Computed values

| compound | symmetry | case | theory | remark | result |
|---|---|---|---|---|---|
| Al | #225 | Re solute substituting for Al at the edge dislocation with Burgers vector 1/2⟨110⟩, b = 1/2⟨110⟩, line direction ⟨112⟩, slip plane (111), defect spacing of 9.8 Å along the line | RPBE on PBEsol geometries | the same calculation in r2SCAN missed its lab check | Eb to the dislocation, positive if attractive 0.07 eV |
| first transition state in the aqueous cleavage of the Si-Si bond of SiH3-SiH3 (a cluster model of silicon) by HF2⁻ | - | 3 further explicit waters, etchant at 1 mol/L, associative path; at this point: Si-F forms and 2 H transfers | B3LYP-D4/C-PCM | - | Si-Si bond distance (bond to the leaving group) 2.406 Å; unsigned wavenumber of the imaginary mode 144 cm-1; forming Si–F bond distance 2.125 Å; angle between the forming bond and the leaving-group bond 178 degrees |
| an O vacancy in amorphous InGaZnO4 of low density (4.75 g/cm³) | - | 168-atom sample no. 1 | HSE | a learned potential made the glass; not checked against measurements; the RPA puts such levels lower in energy | Ec − E(+2/0), lowest-energy site for each charge state 0.27 eV |
| amorphous mixed oxide of indium, gallium and zinc in the atomic proportions 3:1:1 | - | O atom (bonded to 3 In at 2.02 to 2.09 Å), sample 4, generated by quenching, no defect introduced | r2SCAN with semicore states | such values missed their lab check; a learned potential made the glass | ¹⁷O C_Q 4.07 MHz |
| Si₃₂C₁₆O₄₈H₃₂ supercell representing OSG (SiCOH) with one CH₂ bridge per three oxygen bridges | - | one Cl2 molecule, most stable location in one simulation box, center-to-nearest-atom distance in undisturbed glass: 3.25 Å, shortest contact: Cl···O 2.90 Å | rev-vdW-DF2 on r2SCAN+rVV10 geometries | not checked against measurements; the glass is a bond-switching model; for the intact gas, which may also react with the glass | binding energy of the dissolved species in the host (free gas as zero, negative if bound) -0.63 eV |
| slab model of the orthorhombic Pca21 HfO₂ (111) surface (free-standing, 5 cation layers) | - | polarization along c, H₂O adsorbed on both sides, 3 per side per 45 Å² surface cell | PBEsol on r2SCAN+rVV10 geometries | not checked against measurements | E(parent bulk) − E(monoclinic P21/c bulk) 60.0 meV per cation |
| Si(110) surface with all other sites capped by H | - | band of the twist of SiH2 bonded to Cl and Ge (one mode per cell) at the reacting site before the step SiH2Cl* → SiH* + HCl(g) (at two bonded surface atoms (Ge-SiH2Cl and Ge-H)), in-plane cell area of 1.3 nm² | rev-vdW-DF2 | not checked against measurements | per-cell infrared absorption intensity for light polarized normal to the surface 0.0 km/mol |
| amorphous mixed oxide of indium, gallium and zinc in the atomic proportions 2:1:3 | - | Zn atom (neighbours O at 1.86, 1.86 and 1.98 Å; nearest metal Zn at 3.01 Å; 2.18 Å from the defect) at an O vacancy (charge +1; the missing O was bonded to 2 In, 1 Ga and 1 Zn; nearest metals In at 1.9 Å, Zn at 2.2 Å, Ga at 2.3 Å, In at 2.8 Å and Zn at 3.7 Å) | LAK on r2SCAN geometries | a learned potential made the glass; this form is never the stable one in HSE06 | local s spin magnetization inside the PAW sphere -0.001 electrons; l = 1 projected spin population in the atom's PAW augmentation sphere 0.011 electrons; local d spin magnetization in the PAW sphere 0.016 electrons |
| amorphous Ga₂O₃ | - | Ga atom (neighbours O at 1.89, 1.90, 1.94, 1.95 and 1.95 Å; nearest metal Ga at 2.89 Å; 4.93 Å from the defect) at an O vacancy (charge +1; the missing O was bonded to 3 Ga; nearest metals Ga at 1.8 Å, Ga at 1.9 Å, Ga at 2.2 Å, Ga at 3.4 Å and Ga at 3.5 Å) | r²SCAN | not checked against measurements; a learned potential made the glass; this method's Ga and In couplings were 30 to 70% too small in two measured radicals; the isotropic part lacks core polarization; this form is never the stable one in HSE06 | isotropic hyperfine parameter for ⁶⁹Ga 49.2 MHz; ⁶⁹Ga hyperfine tensor principal component with the smallest absolute value 46.9 MHz; ⁶⁹Ga hyperfine coupling Ayy (intermediate-magnitude principal value) 47.2 MHz; principal ⁶⁹Ga HFCC (largest in magnitude) 53.6 MHz |
| slab model of the orthorhombic Pca21 Hf₀.₅Zr₀.₅O₂ (001) surface (free-standing, 6 cation layers) | - | spontaneous polarization along c, Hf and Zr on alternating atomic planes, positive surface decorated with Cl⁻ and negative surface with H⁺, each at 1 per 26 Å² | PBEsol on r2SCAN+rVV10 geometries | not checked against measurements | E_surf (mean of both faces, relative to the crystal and free HCl at 0 K) 1.11 J/m^2; ΔE vs. bulk m-phase (P21/c) and free HCl at 0 K 360.5 meV per cation; E(parent bulk) − E(monoclinic P21/c bulk) 55.8 meV per cation |
| zinc at the Σ9 (114)[11̄0] symmetric tilt grain boundary in bcc molybdenum | - | one solute per 0.84 nm² of boundary area | RPBE | only its sign in r2SCAN was checked against measurements | Rice-Wang change in work of separation per solute atom, solute left in its as-cleaved position (negative if embrittling) -1.08 eV |
| gaseous RuO2H | - | name: hydridodioxoruthenium | ωB97M-V//ωB97X-D3(BJ) | - | change in cation energy upon geometry optimization from the neutral structure (cation rearranges) -2.07 eV; change in anion energy upon geometry optimization from the neutral structure -0.26 eV |